Crystal, Symmetry, Case, Functional, Orientation-averaged phonon thermal conductivity at 300 K from the Boltzmann transport equation using r²SCAN and a modified mass for one element [W/m-K], Largest principal value of the r2SCAN BTE lattice thermal conductivity tensor at 300 K with the mass of one element artificially altered [W/m-K], Smallest principal component of the lattice thermal conductivity tensor at 300 K from the Boltzmann transport equation with r²SCAN and a modified mass for one element [W/m-K], "κ_L,max/κ_L,min at 300 K (r²SCAN, BTE, mass of one element modified)", "Isotopically pure average lattice thermal conductivity at 300 K (r2SCAN, BTE, one element's mass changed) [W/m-K]", Average phonon linewidth-to-frequency ratio at 300 K from the r2SCAN Boltzmann transport equation with the mass of one element modified [%]
NaMgAs, P4/nmm, "temperature: 300, mass of: Na, mass: 39.1", "Boltzmann equation in r²SCAN, with Na's mass set to 39.1", 1.94, 2.34, 1.14, 2.05, 2.00, 5.4